First-principles data

[r2SCAN+rVV10] single Mn adatom on monolayer MoS2 (remark: functionals disagree on its spin): minimum adatom–S distance in the ground-state adsorption geometry = 2.48 Å, adsorption height at the most stable site, measured from the clean surface's topmost atom = 1.66 Å, net Bader charge at the lowest-energy adsorption site = 0.77 e, absolute value of the Hirshfeld-projected spin moment on the adatom, most stable site = 5.22 μ_B